According to an optimally tuned hybrid with spin-orbit coupling, Y2ScH3O3 (space group Imm2) has a theoretical electronic band gap of 5.61 eV.